First-principles data

W at the (20-21)[1-210] symmetric tilt grain boundary in hcp Ru (substituting for Ru, 1.39 solute atoms per nm²) was studied in DFT-r2SCAN, where its minimum W-Ru distance equals 2.68 Å, its Bader charge of the W solute equals 0.89 e and its segregation-induced normal expansion of the grain boundary, relative to the undecorated boundary equals 0.02 Å.
the W-on-Ru substitutional defect at a CsCl-type RuAl Σ5 (310)[001] symmetric tilt CSL boundary (solute coverage 1.18 atoms/nm²) was studied in DFT-r2SCAN, where its minimum W-Ru distance equals 2.48 Å, its minimum W-Al distance equals 2.57 Å, its Bader charge of the W solute equals 0.13 e and its segregation-induced normal expansion of the grain boundary, relative to the undecorated boundary equals 0.05 Å.